DFT results

* AlBa3PO7 (P63mc): TPSS calculated band gap 3.84 eV